{"formula": "alpha-copper pyroarsenate", "xc": "DFT-r2SCAN", "maximum local moment m_max [μB]": 0.70, "μ_0M_s [T]": 0.00, "ferromagnetic stabilization energy relative to the lowest competing magnetic order [meV per magnetic atom]": -27}
{"formula": "Ti5OsNb18O36", "sg": "P3", "xc": "r2SCAN+U", "remark": "the magnetic order is undecided", "maximum local moment m_max [μB]": 0.78, "μ_0M_s [T]": 0.03, "ferromagnetic stabilization energy relative to the lowest competing magnetic order [meV per magnetic atom]": 0.0}
{"formula": "trigonal Zr9C4O2", "sg": "No. 165", "xc": "DFT-r2SCAN", "remark": "the magnetic order is undecided", "maximum local moment m_max [μB]": 0.06, "μ_0M_s [T]": 0.05, "abs((N_↑ − N_↓)/(N_↑ + N_↓)) at E_F [%]": 24}
{"formula": "ThFe2SiC", "sg": "Cmcm", "xc": "DFT-r2SCAN", "maximum local moment m_max [μB]": 2.26, "μ_0M_s [T]": 0.00, "abs((N_↑ − N_↓)/(N_↑ + N_↓)) at E_F [%]": 0.00, "ferromagnetic stabilization energy relative to the lowest competing magnetic order [meV per magnetic atom]": -151}
{"formula": "triclinic CaNiP2O7", "sg": "No. 2", "xc": "r2SCAN+U", "maximum local moment m_max [μB]": 1.75, "μ_0M_s [T]": 0.00, "ferromagnetic stabilization energy relative to the lowest competing magnetic order [meV per magnetic atom]": -2}
{"formula": "hexagonal Sc2Co12Si7", "sg": "No. 174", "xc": "DFT-r2SCAN", "remark": "the magnetic order is undecided", "maximum local moment m_max [μB]": 1.17, "μ_0M_s [T]": 0.00, "abs((N_↑ − N_↓)/(N_↑ + N_↓)) at E_F [%]": 0.00, "ferromagnetic stabilization energy relative to the lowest competing magnetic order [meV per magnetic atom]": -4}
{"formula": "trigonal La7Ti8RuSb8O48", "sg": "No. 149", "xc": "r2SCANh", "remark": "the magnetic order is undecided", "maximum local moment m_max [μB]": 3.57, "μ_0M_s [T]": 0.06}
{"formula": "rhombohedral Co8MnRh15S32", "sg": "No. 166", "xc": "DFT-r2SCAN", "remark": "the magnetic order is undecided", "maximum local moment m_max [μB]": 3.59, "μ_0M_s [T]": 0.05}
{"formula": "orthorhombic ZrTiB2", "sg": "No. 38", "xc": "DFT-r2SCAN", "remark": "the magnetic order is undecided", "maximum local moment m_max [μB]": 0.09, "μ_0M_s [T]": 0.05, "abs((N_↑ − N_↓)/(N_↑ + N_↓)) at E_F [%]": 18, "ferromagnetic stabilization energy relative to the lowest competing magnetic order [meV per magnetic atom]": 1}
{"formula": "cubic Ca3Ni4Sn4", "sg": "No. 217", "xc": "DFT-r2SCAN", "maximum local moment m_max [μB]": 0.29, "μ_0M_s [T]": 0.07, "abs((N_↑ − N_↓)/(N_↑ + N_↓)) at E_F [%]": 22, "ferromagnetic stabilization energy relative to the lowest competing magnetic order [meV per magnetic atom]": 4}
{"formula": "rhombohedral Ba6In5N", "sg": "No. 167", "xc": "r2SCAN+rVV10", "remark": "the magnetic order is undecided", "maximum local moment m_max [μB]": 0.05, "μ_0M_s [T]": 0.03, "abs((N_↑ − N_↓)/(N_↑ + N_↓)) at E_F [%]": 5}
{"formula": "Cu2NiSiO5", "sg": "C2/m", "xc": "r2SCAN+U", "maximum local moment m_max [μB]": 1.71, "μ_0M_s [T]": 0.00, "ferromagnetic stabilization energy relative to the lowest competing magnetic order [meV per magnetic atom]": -9}
{"formula": "orthorhombic Pa2AuZn3", "sg": "No. 69", "xc": "DFT-r2SCAN", "maximum local moment m_max [μB]": 0.80, "μ_0M_s [T]": 0.19, "abs((N_↑ − N_↓)/(N_↑ + N_↓)) at E_F [%]": 9, "ferromagnetic stabilization energy relative to the lowest competing magnetic order [meV per magnetic atom]": 12}
{"formula": "monoclinic Na4(O2)3", "sg": "No. 9", "xc": "DFT-HSE06", "maximum local moment m_max [μB]": 0.32, "μ_0M_s [T]": 0.18, "ferromagnetic stabilization energy relative to the lowest competing magnetic order [meV per magnetic atom]": 11}
{"formula": "orthorhombic Y2MgCo2", "sg": "No. 71", "xc": "DFT-r2SCAN", "maximum local moment m_max [μB]": 1.29, "μ_0M_s [T]": 0.00, "abs((N_↑ − N_↓)/(N_↑ + N_↓)) at E_F [%]": 0.00, "ferromagnetic stabilization energy relative to the lowest competing magnetic order [meV per magnetic atom]": -61}
{"formula": "monoclinic Gd12Ta3AsO28", "sg": "No. 12", "xc": "DFT-r2SCAN", "remark": "the magnetic order is undecided", "maximum local moment m_max [μB]": 6.87, "μ_0M_s [T]": 0.55, "ferromagnetic stabilization energy relative to the lowest competing magnetic order [meV per magnetic atom]": -3}
{"formula": "rhombohedral YCr(BO3)2", "sg": "No. 148", "xc": "r2SCAN+rVV10", "remark": "the magnetic order is undecided", "maximum local moment m_max [μB]": 2.45, "μ_0M_s [T]": 0.00, "ferromagnetic stabilization energy relative to the lowest competing magnetic order [meV per magnetic atom]": 0.0}
{"formula": "tetragonal MnAl3", "sg": "No. 139", "xc": "DFT-r2SCAN", "maximum local moment m_max [μB]": 2.91, "μ_0M_s [T]": 0.00, "abs((N_↑ − N_↓)/(N_↑ + N_↓)) at E_F [%]": 0.00, "ferromagnetic stabilization energy relative to the lowest competing magnetic order [meV per magnetic atom]": -41}
{"formula": "monoclinic Ni2CrTe3", "sg": "No. 11", "xc": "r2SCAN+rVV10", "maximum local moment m_max [μB]": 2.95, "μ_0M_s [T]": 0.00, "abs((N_↑ − N_↓)/(N_↑ + N_↓)) at E_F [%]": 0.00, "ferromagnetic stabilization energy relative to the lowest competing magnetic order [meV per magnetic atom]": -12}
{"formula": "TaNb8Mo7O32", "sg": "Fmmm", "xc": "r2SCAN+U", "remark": "the magnetic order is undecided", "maximum local moment m_max [μB]": 1.71, "μ_0M_s [T]": 0.06, "abs((N_↑ − N_↓)/(N_↑ + N_↓)) at E_F [%]": 0.00, "ferromagnetic stabilization energy relative to the lowest competing magnetic order [meV per magnetic atom]": -41}
{"formula": "trigonal BaCoTeO6", "sg": "No. 149", "xc": "r2SCANh", "remark": "the magnetic order is undecided", "maximum local moment m_max [μB]": 0.86, "μ_0M_s [T]": 0.00, "ferromagnetic stabilization energy relative to the lowest competing magnetic order [meV per magnetic atom]": -1}
{"formula": "orthorhombic Sc3MgAl", "sg": "No. 63", "xc": "r2SCAN+rVV10", "maximum local moment m_max [μB]": 0.39, "μ_0M_s [T]": 0.11, "abs((N_↑ − N_↓)/(N_↑ + N_↓)) at E_F [%]": 1, "ferromagnetic stabilization energy relative to the lowest competing magnetic order [meV per magnetic atom]": 11}
{"formula": "cubic Mn5Ni8Ge3", "sg": "No. 221", "xc": "DFT-r2SCAN", "remark": "the magnetic order is undecided", "maximum local moment m_max [μB]": 3.84, "μ_0M_s [T]": 1.39, "abs((N_↑ − N_↓)/(N_↑ + N_↓)) at E_F [%]": 44, "ferromagnetic stabilization energy relative to the lowest competing magnetic order [meV per magnetic atom]": 3}
{"formula": "monoclinic MnZnAs", "sg": "No. 11", "xc": "DFT-r2SCAN", "maximum local moment m_max [μB]": 3.51, "μ_0M_s [T]": 0.00, "abs((N_↑ − N_↓)/(N_↑ + N_↓)) at E_F [%]": 0.00, "ferromagnetic stabilization energy relative to the lowest competing magnetic order [meV per magnetic atom]": -47}
{"formula": "triclinic Cs3(O2)2", "sg": "No. 2", "xc": "r2SCAN+rVV10", "remark": "the magnetic order is undecided", "maximum local moment m_max [μB]": 0.31, "μ_0M_s [T]": 0.07, "abs((N_↑ − N_↓)/(N_↑ + N_↓)) at E_F [%]": 100}
{"formula": "hexagonal Lu2In", "sg": "No. 194", "xc": "r2SCAN+rVV10", "remark": "the magnetic order is undecided", "maximum local moment m_max [μB]": 0.14, "μ_0M_s [T]": 0.06, "abs((N_↑ − N_↓)/(N_↑ + N_↓)) at E_F [%]": 37, "ferromagnetic stabilization energy relative to the lowest competing magnetic order [meV per magnetic atom]": 1}
{"formula": "triclinic CaFeO(AsO4)", "sg": "No. 2", "xc": "r2SCAN+U", "maximum local moment m_max [μB]": 3.83, "μ_0M_s [T]": 0.00, "ferromagnetic stabilization energy relative to the lowest competing magnetic order [meV per magnetic atom]": -140}
{"formula": "hexagonal TiCr2AlC2 (chromium titanium aluminum carbide)", "sg": "No. 194", "xc": "DFT-r2SCAN", "maximum local moment m_max [μB]": 1.56, "μ_0M_s [T]": 0.00, "abs((N_↑ − N_↓)/(N_↑ + N_↓)) at E_F [%]": 0.00, "ferromagnetic stabilization energy relative to the lowest competing magnetic order [meV per magnetic atom]": -38}
{"formula": "monoclinic Sb4P3O16Se", "sg": "No. 8", "xc": "vdW-DF-cx", "remark": "the magnetic order is undecided", "maximum local moment m_max [μB]": 0.35, "μ_0M_s [T]": 0.03}
{"formula": "orthorhombic Ba2MnTiO5", "sg": "No. 46", "xc": "r2SCAN+U", "maximum local moment m_max [μB]": 3.68, "μ_0M_s [T]": 0.00, "ferromagnetic stabilization energy relative to the lowest competing magnetic order [meV per magnetic atom]": -121}
{"formula": "Ce3Pd6Sb5", "sg": "Pmmn", "xc": "DFT-r2SCAN", "maximum local moment m_max [μB]": 0.99, "μ_0M_s [T]": 0.00, "abs((N_↑ − N_↓)/(N_↑ + N_↓)) at E_F [%]": 0.00, "ferromagnetic stabilization energy relative to the lowest competing magnetic order [meV per magnetic atom]": -38}
{"formula": "monoclinic La5Pt2O12", "sg": "No. 12", "xc": "DFT-r2SCAN", "remark": "the magnetic order is undecided", "maximum local moment m_max [μB]": 0.17, "μ_0M_s [T]": 0.04, "abs((N_↑ − N_↓)/(N_↑ + N_↓)) at E_F [%]": 89, "ferromagnetic stabilization energy relative to the lowest competing magnetic order [meV per magnetic atom]": 0.0}